monoclinic HfO2 in P2_1/c, #14, W_Hf–Zr_Hf center, charge +1, spin 1/2, about C1 symmetry, nucleus: Hf with 7 O at 2.03 to 2.24 Å, 3.3 Å from the atom with the most spin
functional: r2SCAN on HSE06 geometries
remark: hardly checked against measurements for such a metal; the isotropic part lacks core polarization
¹⁷⁷Hf isotropic hyperfine parameter a_iso: 9.37 MHz
¹⁷⁷Hf dipolar HFC A_dip (A∥ = A_iso + 2A_dip): 0.42 MHz